In2Au3P5 (space group R3m, no. 160); PBEsol; formation energy per atom 0.12 eV/atom
ScPt2Zn2Ga2 (space group R-3m); SCAN (remark: doubtful: it includes the strain energy of another functional's geometry); formation energy per atom -0.86 eV/atom
BaScZn4 (space group Pmmm, no. 47); SOGGA11; formation energy per atom -0.19 eV/atom
Ba2MgH6 (space group Fm-3m, no. 225); RPA@r2SCAN; formation energy per atom -0.54 eV/atom
Cs2K2ZnAs2 (space group R-3m); r2SCAN; formation energy per atom -0.57 eV/atom
ZrFe4Au (space group F-43m, no. 216); r2SCAN+rVV10; formation energy per atom -0.16 eV/atom
LiCa2SbO (space group P4/mmm, no. 123); PBEsol; formation energy per atom -1.77 eV/atom
La4N2Se3 (space group C2/c); HSE06; formation energy per atom -2.04 eV/atom
Ni3WB4 (space group Cm, no. 8); r2SCAN+rVV10; formation energy per atom -0.18 eV/atom
Na2Al2Po3Te (space group Fmm2, no. 42); PET-MAD-S 1.6 (machine-learned potential); formation energy per atom -0.66 eV/atom
Rb3NaLiI5 (space group Imm2); HSE06; formation energy per atom -1.56 eV/atom
B7PSb6 (space group I-4m2, no. 119); r2SCAN+SOC; formation energy per atom 0.27 eV/atom